formula & space group & case & functional & remark & result \\
\hline
N on O's site near the interface of amorphous Al2O3 on amorphous InGaZnO4 & - & 2.7 Å into the amorphous InGaZnO4 from interface 2 & HSE06 & one site in one model; one charge is only metastable; the glass itself may hold the carrier; the defect moves or rebonds away from this site; a nearby site is lower; a lower state of another sort isn't counted; includes a wider rearrangement of the stack; an unsure charge correction; this method missed its lab check & transition level above valence band of amorphous InGaZnO4 (+4/+3) 2.92 eV \\
ordered Hf0.5Zr0.5O2 & Pc & nitrogen on the oxygen site next to nitrogen on the oxygen site, polar orthorhombic phase, Hf and Zr in alternate (001) planes, charge +3, spin 1/2, on the O site with 2 Hf and 1 Zr at a mean 2.11 Å and the O site with 2 Hf and 2 Zr at a mean 2.19 Å, about C1 symmetry, nucleus: Hf with 6 O at 1.96 to 2.35 Å and 2 N at 2.21 to 2.70 Å, 2.7 Å from the atom with the most spin & HSE06 & the isotropic part lacks core polarization & principal ¹⁷⁷Hf hyperfine value (smallest in size) 60.2 MHz; principal ¹⁷⁷Hf hyperfine value (middle in size) 60.9 MHz; principal ¹⁷⁷Hf hyperfine value (largest in size) 80.6 MHz \\